Computed values

compound, case, theory, remark, length of the Ru–O bond [Å], minimum Ru–Ru bond length [Å], maximum Ru–Ru bond length [Å], r(Ru_surf–In_ads) [Å]
Ru(0001)-(2×2) with 0.25 ML of O in hcp sites, "surface Ru atom (bonded to O and 9 Ru, and to In of the adsorbate; 1.2 Å below the adsorbate-free surface's top heavy atom; one of 3 alike) beside reacted InMe3 (split into CH3In (on Ru) and 2 × CH3 (on Ru)), coverage 0.99 per nm²", r2SCAN+rVV10, other products may be lower, 2.02, 2.59, 2.82, 2.76